Simulation summary

1. single Mo adatom at an Co-substituted close-packed step of Mo(110), with every second edge atom replaced by Co: RPBE (remark: the same calculation in r2SCAN+rVV10 missed its lab check on metal adatoms; the added element's arrangement is assumed) adsorption energy at the step's foot, from the free atom (negative if bound) -5.105 eV
2. a single Cu adatom at an A step (with a square microfacet), with Si in every second site of its edge, of Cu(111): PBEsol (remark: the same calculation in r2SCAN+rVV10 missed its lab check on metal adatoms; the added element's arrangement is assumed) adsorption energy at the step's foot, from the free atom (negative if bound) -3.834 eV
3. single Rh adatom at an Sb-substituted B-type step of Rh(111), with every second edge atom replaced by Sb: RPBE (remark: the same calculation in r2SCAN+rVV10 missed its lab check on metal adatoms; the adatom is metastable, as it's lower once it enters or rearranges the surface; the added element's arrangement is assumed) adsorption energy at the step's foot, from the free atom (negative if bound) -4.246 eV
4. single Ir adatom at an Ru-substituted B-type step of Ir(111), with every second edge atom replaced by Ru: RPBE (remark: the same calculation in r2SCAN+rVV10 missed its lab check on metal adatoms; the added element's arrangement is assumed) adsorption energy at the step's foot, from the free atom (negative if bound) -5.727 eV